DFT (r2SCAN) run on lanthanum copper hafnium selenide La₃CuHfSe₇ (space group P6₃) finished: mean electron effective mass = 0.78 m_e
DFT-PBEsol run on Ti-Ni-Cd compound Ti₈NiCd₃ (space group P4/mmm) finished: lowest optical phonon at the zone centre (negative if imaginary) = 44.10 cm⁻¹
MACE-MPA-0 (machine-learned potential) run on Pd-In compound Pd₇In (space group I4/mmm) (remark: without LO-TO splitting) finished: highest zone-center phonon frequency = 192 cm-1
PET-OMat-S (machine-learned potential) run on Hf-Fe-Co compound Hf₃FeCo₂ (space group P4/mmm) finished: volume = 15.6 Å³/atom